Calculated properties

Calculations on the (0 0 1) face of nisbite (NiSb2) (thickness t = 11.7 Å) with LDA yield a workfunction of 4.69 eV.
Calculations on a neutral B interstitial in C15 ZrZn2 (Fd-3m) (24-atom cell) with r2SCAN yield a DOS within ~0.4 eV of EF of 0.724 states/eV per atom.